When the Al–vacancy complex (Al_Zn–V_Zn) in ZnO (charge 0, spin 1/2, about C1 symmetry, nucleus: Zn with 4 O at 1.94 to 2.00 Å, 2.0 Å from the atom with the most spin) is calculated with DD-PBE0 on HSE06 geometries, the ⁶⁷Zn quadrupolar coupling constant C_Q is 17.7 MHz and the net spin within the atom's Voronoi cell is 0.006 electrons.
When the vacancy–H complex (V_In–Hᵢ) in InGaZnO₄ [P2/m] (Ga and Zn ordered in rows, charge -1, spin 1/2, on the In site with 6 O at a mean 2.19 Å, about Cs symmetry, nucleus: Zn with 5 O at 1.97 to 2.20 Å, 2.02 Å from the atom with the most spin) is calculated with HSE06 hybrid DFT, the ⁶⁷Zn quadrupolar coupling constant C_Q is -7.80 MHz, the quadrupolar asymmetry parameter η_Q is 0.52, the net spin within the atom's Voronoi cell is 0.007 electrons, the l = 0 projected spin population in the atom's PAW sphere is -0.004 electrons, the site-projected net spin of p character (PAW sphere) is -0.004 electrons and the d contribution to the site's PAW-sphere spin magnetisation is 0.015 electrons.